Q: What does DFT-r2SCAN give for Ga incorporated on the Zn sublattice complexed with N incorporated on the O sublattice in OZn (charge state 0, Cs symmetry)?
A: The N–Ga bond length at the defect is 1.848 angstrom and the net integrated spin magnetization is 0 μ_B.